{"formula": "Bi2CrO6", "sg": "P42/mnm", "xc": "r2SCAN meta-GGA", "bismuth electric field gradient (Vzz) [×10²¹ V/m²]": 12.9, "Bi-site field-gradient asymmetry parameter": 0.98, "Bi quadrupolar coupling magnitude [MHz]": 132, "highest zero-field quadrupole resonance frequency of the Bi nuclei [MHz]": 20.1, "chromium electric field gradient (Vzz) [×10²¹ V/m²]": -1.98, "Cr-site field-gradient asymmetry parameter": 0.07}